Relaxed structures from a DFT study of interstitial H in amorphous In-Zn oxide (In:Zn = 1:3)

They can include metastable forms and reference structures, such as a clean host or a free molecule. Learned potentials proposed many of the starting structures, and made any amorphous part.

A periodic cell (HIn18O81Zn54, charge -1), relaxed in r2SCAN:
154
Lattice="12.3486 0 0 0 12.3486 0 0 0 12.3486" pbc="T T T"
O 7.394 10.794 0.036
In 12.3 11.542 0.109
O 3.459 5.226 0.205
O 6.026 6.8 0.263
In 7.088 8.658 0.34
In 11.652 2.246 0.391
O 4.33 12.306 0.358
O 8.038 1.393 0.46
In 5.908 1.622 0.473
O 0.978 7.459 0.475
O 11.335 9.821 0.526
O 3.007 2.572 0.622
O 0.867 0.9 0.963
O 8.96 7.88 1.087
Zn 12.315 5.92 1.217
Zn 4.423 6.484 1.332
O 0.352 4.023 1.393
Zn 4.134 3.918 1.556
O 8.106 4.918 1.636
O 3.401 8.193 1.613
Zn 9.893 4.055 1.705
Zn 9.878 9.593 1.665
O 5.71 2.985 2.044
Zn 7.12 11.114 2.003
Zn 9.043 1.093 2.143
Zn 1.464 8.29 2.132
O 10.569 2.275 2.237
O 6 0.26 2.255
O 9.038 11.452 2.269
Zn 4.06 12.108 2.28
In 1.677 2.574 2.368
O 6.663 9.218 2.447
Zn 8.906 6.539 2.56
Zn 7.273 3.642 2.88
O 0.163 6.85 3.09
In 4.731 8.633 3.17
O 2.709 0.862 3.273
O 3.24 3.741 3.341
O 10.237 5.156 3.289
O 4.823 6.34 3.308
O 0.987 9.64 3.353
O 4.059 10.61 3.486
O 11.803 12.253 3.478
O 10.03 9.281 3.581
Zn 1.255 11.757 3.725
Zn 6.565 1.115 3.824
O 8.278 1.971 3.797
Zn 11.399 1.717 3.937
Zn 10.247 11.266 3.891
Zn 8.049 9.046 3.967
In 12.217 5.028 4.124
O 0.534 3.003 4.204
O 8.155 7.154 4.258
Zn 3.789 2.181 4.416
Zn 6.42 6.312 4.395
In 11.761 8.39 4.408
Zn 3.565 5.278 4.55
O 7.333 4.586 4.567
Zn 2.39 9.51 4.832
Zn 5.33 11.067 4.823
H 6.651 12.084 4.802
Zn 9.236 4.703 5.014
O 3.878 8.33 5.058
O 5.594 2.107 5.191
O 1.702 5.31 5.309
O 6.742 9.724 5.318
O 1.783 11.248 5.538
Zn 8.738 1.612 5.725
O 9.648 11.238 5.728
O 10.719 1.641 5.774
Zn 1.556 3.371 5.915
O 10.987 4.83 5.912
O 0.897 8.569 5.914
O 10.411 7.801 6.047
O 2.968 2.079 6.233
In 6.493 3.717 6.249
Zn 5.389 8.605 6.245
O 4.5 4.576 6.282
O 6.342 6.868 6.313
Zn 1.551 6.868 6.49
Zn 8.266 7.529 6.477
Zn 7.852 10.894 6.513
Zn 2.808 0.157 6.58
Zn 5.708 0.742 6.595
O 4.573 11.529 6.599
O 8.646 3.39 6.695
Zn 10.204 9.541 6.813
Zn 10.852 0.019 6.891
O 7.661 0.473 7.017
Zn 0.914 10.376 7.041
In 11.102 3.155 7.24
Zn 10.702 6.262 7.361
O 8.409 9.313 7.603
Zn 3.901 3.085 7.662
In 4.976 6.112 7.727
O 11.454 10.691 7.703
O 0.885 3.338 7.805
O 2.897 6.447 7.906
O 8.767 6.323 7.959
O 0.183 6.476 7.991
O 4.816 8.637 8.085
O 1.696 12.279 8.137
O 5.285 1.687 8.229
O 6.454 4.29 8.265
Zn 5 10.543 8.263
O 11.139 1.339 8.418
Zn 1.588 5.095 8.606
O 1.593 9.369 8.643
In 8.508 4.283 8.777
Zn 3.099 8.174 8.843
O 10.605 4.427 8.851
Zn 0.107 8.113 8.869
In 7.234 0.777 9.108
In 0.775 1.485 9.19
O 6.625 11.065 9.253
O 3.635 3.911 9.432
Zn 7.616 6.898 9.467
Zn 8.19 9.885 9.483
Zn 11.017 10.681 9.646
Zn 4.224 1.004 9.684
O 8.606 2.25 9.732
O 5.715 6.326 9.681
O 3.987 11.326 9.754
In 1.95 11.025 9.883
Zn 5.486 4.239 10.042
O 9.247 11.556 9.994
Zn 10.203 1.007 10.073
O 11.267 8.816 10.106
O 0.082 11.886 10.341
O 2.541 1.437 10.464
O 1.226 5.216 10.549
In 11.46 4.648 10.725
O 8.368 5.462 10.723
O 8.059 8.346 10.711
O 5.931 0.907 10.801
O 3.098 7.936 10.79
O 0.218 2.774 10.851
Zn 5 7.509 10.962
In 2.396 3.527 11.201
In 5.565 11.198 11.234
Zn 8.36 2.92 11.592
O 6.389 3.548 11.595
Zn 9.331 7.003 11.61
Zn 2.192 6.493 11.662
Zn 11.864 8.268 11.834
O 5.164 9.277 11.87
O 10.593 0.536 12
O 11.1 6.334 11.959
O 1.963 10.754 12.025
Zn 8.842 12.007 12.029
O 10.136 3.621 12.106
Zn 2.587 0.645 12.314
Zn 7.107 5.217 12.32
Zn 3.197 9.301 12.313

A periodic cell (HIn18O81Zn54, charge -1), relaxed in HSE06:
154
Lattice="12.3486 0 0 0 12.3486 0 0 0 12.3486" pbc="T T T"
O 7.393 10.79 0.031
In 12.306 11.538 0.082
O 3.475 5.233 0.217
O 6.036 6.811 0.257
In 7.091 8.663 0.331
O 8.046 1.38 0.447
In 11.647 2.229 0.388
O 4.338 12.335 0.359
In 5.931 1.618 0.473
O 0.979 7.438 0.484
O 11.355 9.828 0.537
O 2.952 2.589 0.618
O 0.849 0.881 0.964
O 8.952 7.882 1.088
Zn 12.31 5.91 1.222
Zn 4.431 6.502 1.332
O 0.329 4.008 1.399
Zn 4.113 3.9 1.546
O 8.117 4.909 1.631
O 3.402 8.21 1.608
Zn 9.902 4.036 1.711
Zn 9.892 9.584 1.669
O 5.707 2.989 2.011
Zn 7.121 11.116 1.991
Zn 9.04 1.085 2.139
Zn 1.466 8.278 2.133
O 10.572 2.254 2.233
O 6.015 0.27 2.257
O 9.039 11.444 2.276
Zn 4.072 12.136 2.282
In 1.661 2.582 2.369
O 6.653 9.22 2.435
Zn 8.896 6.525 2.569
Zn 7.255 3.65 2.871
O 0.144 6.835 3.108
In 4.726 8.656 3.151
O 2.699 0.877 3.263
O 3.229 3.741 3.333
O 10.232 5.136 3.303
O 4.819 6.361 3.308
O 0.983 9.621 3.36
O 4.066 10.625 3.463
O 10.044 9.28 3.587
O 11.808 12.258 3.552
Zn 1.26 11.759 3.742
Zn 6.576 1.111 3.834
O 8.278 1.978 3.795
Zn 10.246 11.26 3.895
Zn 11.395 1.726 3.951
Zn 8.04 9.049 3.952
In 12.202 5.026 4.139
O 0.528 3.016 4.2
O 8.146 7.166 4.258
Zn 3.779 2.191 4.415
Zn 6.414 6.323 4.404
In 11.767 8.386 4.407
Zn 3.557 5.281 4.532
O 7.317 4.593 4.557
Zn 2.381 9.498 4.832
Zn 5.305 11.047 4.836
H 6.644 12.083 4.82
Zn 9.232 4.664 5.016
O 3.903 8.364 5.037
O 5.593 2.125 5.184
O 1.696 5.312 5.302
O 6.743 9.73 5.316
O 1.798 11.239 5.549
Zn 8.737 1.622 5.733
O 9.642 11.256 5.736
O 10.713 1.667 5.796
Zn 1.555 3.375 5.912
O 10.992 4.816 5.924
O 0.897 8.556 5.912
O 10.424 7.815 6.043
O 2.967 2.084 6.229
In 6.486 3.734 6.235
O 4.501 4.581 6.283
O 6.332 6.865 6.327
Zn 5.393 8.604 6.25
Zn 1.543 6.854 6.499
Zn 8.262 7.534 6.484
Zn 7.848 10.908 6.507
Zn 2.807 0.159 6.592
Zn 5.705 0.758 6.581
O 4.579 11.542 6.607
O 8.622 3.408 6.679
Zn 10.189 9.556 6.804
Zn 10.862 0.024 6.889
O 7.649 0.489 7.023
Zn 0.921 10.357 7.038
In 11.122 3.158 7.261
Zn 10.705 6.269 7.339
O 8.402 9.32 7.599
Zn 3.907 3.088 7.661
In 4.973 6.102 7.725
O 11.465 10.687 7.689
O 0.887 3.335 7.807
O 2.905 6.446 7.908
O 8.774 6.316 7.952
O 0.181 6.472 7.997
O 4.821 8.661 8.085
O 5.268 1.679 8.233
O 1.709 12.295 8.155
O 6.458 4.278 8.254
Zn 5.005 10.562 8.276
O 11.154 1.338 8.421
Zn 1.583 5.098 8.62
O 1.613 9.374 8.648
In 8.507 4.284 8.759
Zn 3.118 8.173 8.847
O 10.595 4.399 8.869
Zn 0.137 8.112 8.875
In 7.185 0.814 9.094
In 0.77 1.477 9.206
O 6.631 11.099 9.263
O 3.632 3.902 9.444
Zn 7.62 6.89 9.468
Zn 8.183 9.896 9.483
Zn 11.043 10.661 9.637
Zn 4.214 1 9.702
O 8.59 2.237 9.711
O 5.713 6.325 9.661
O 3.99 11.329 9.772
In 1.959 11.029 9.876
Zn 5.49 4.24 10.037
O 9.283 11.518 10.008
Zn 10.183 0.988 10.052
O 11.299 8.803 10.113
O 0.097 11.879 10.332
O 2.53 1.445 10.469
O 1.218 5.203 10.561
In 11.451 4.633 10.735
O 8.368 5.457 10.712
O 8.054 8.344 10.707
O 5.926 0.914 10.807
O 3.11 7.917 10.792
O 0.214 2.771 10.854
Zn 5.014 7.506 10.96
In 2.379 3.52 11.192
In 5.569 11.211 11.24
Zn 8.365 2.909 11.574
O 6.404 3.548 11.586
Zn 9.325 6.994 11.614
Zn 2.202 6.479 11.673
Zn 11.867 8.262 11.852
O 5.177 9.29 11.855
O 10.605 0.531 11.986
O 11.096 6.32 11.957
O 1.97 10.755 12.006
Zn 8.85 11.996 12.01
O 10.14 3.604 12.104
Zn 2.58 0.653 12.32
Zn 7.107 5.215 12.32
Zn 3.209 9.299 12.292
